When ordered Cd₀.₆Zn₀.₄S₀.₆Te₀.₁Se₀.₃ [P1] is calculated with GGA-PBE, the hole mass (harmonic mean over directions) is 0.274 m_e. When LaScTa2O8 [Cm] is calculated with GGA-PBEsol (remark: doubtful), the hole mass (harmonic mean over directions) is 4.304 m_e. When a two-dimensional structure of ordered W₀.₅Mo₀.₅S₁.₅Se₀.₅ [Cm] (2L) is calculated with vdW-DF-cx, the hole mass (harmonic mean over directions) is 1.020 m_e. We ran DFT-LDA on a two-dimensional structure of AsB₃GaN₃ [Cm] (number of layers: 1) and found that its hole mass (harmonic mean over directions) is 0.263 m_e. When Na2TaNbS6 [R3] is calculated with GGA-PBE, the hole mass (harmonic mean over directions) is 0.927 m_e. When SnGeSi2O8 [P-1] is calculated with GGA-PBEsol, the hole mass (harmonic mean over directions) is 1.337 m_e, the shear modulus (Hill average) is 147.1 GPa, the Young's modulus (Hill average) is 367.7 GPa, the highest zone-centre vibration of the computed cell is 842.9 cm⁻¹, the energy of mixing from GeSiO4 and SnSiO4 in the P21/c structure is 18.46 meV/atom and the Poisson's ratio (Hill average) is 0.250. We ran GGA-PBE on ordered Sc₀.₆In₀.₄N [C2/m] and found that its hole mass (harmonic mean over directions) is 0.498 m_e. When GeMgO₆Ti₂ [R3] is calculated with PBEsol+U, the hole mass (harmonic mean over directions) is 4.001 m_e. We ran GGA-PBE on a two-dimensional structure of BiSb₃Se₂Te₄ (remark: doubtful) and found that its hole mass (harmonic mean over directions) is 0.841 m_e. We ran revPBE+D3(BJ) on a two-dimensional structure of 2H-gallium(II) sulfide (number of layers: 1) (remark: doubtful) and found that its hole mass (harmonic mean over directions) is 4.009 m_e. When ordered Al₀.₇₅In₀.₂₅P₀.₅As₀.₅ [Fmm2] is calculated with r²SCAN, the hole mass (harmonic mean over directions) is 0.276 m_e. When ordered BiOBr₀.₇₅Cl₀.₂₅ [I4mm] is calculated with PBE+D3(BJ), the hole mass (harmonic mean over directions) is 1.107 m_e, the shear modulus (Hill average) is 26.65 GPa, the Young's modulus (Hill average) is 66.04 GPa, the highest zone-centre vibration of the computed cell is 477.1 cm⁻¹, the energy of mixing from BiOBr and BiOCl in the P4/nmm structure is 2.951 meV/atom and the Poisson's ratio (Hill average) is 0.239. When ordered ZnTe₀.₂₅Se₀.₂₅S₀.₅ [P-42m] is calculated with GGA-PBEsol, the hole mass (harmonic mean over directions) is 0.249 m_e, the shear modulus (Hill average) is 29.13 GPa, the Young's modulus (Hill average) is 76.19 GPa, the highest zone-centre vibration of the computed cell is 284.7 cm⁻¹, the energy of mixing from Zn4Te3Se and Zn4SeS3 in the P-43m structure is 33.76 meV/atom and the Poisson's ratio (Hill average) is 0.308. When CdPbS₃Sn [Pm] is calculated with r²SCAN (remark: doubtful: the gap is so narrow that the bands may be inverted), the hole mass (harmonic mean over directions) is 0.258 m_e. When a two-dimensional structure of 3R-tungsten disulphide [R3m] (number of layers: 1) is calculated with r2SCAN+D3(BJ) (remark: doubtful), the hole mass (harmonic mean over directions) is 0.396 m_e. When a sheet of CuI [P3m1] (3 layers) is calculated with DFT-LDA, the hole mass (harmonic mean over directions) is 0.522 m_e.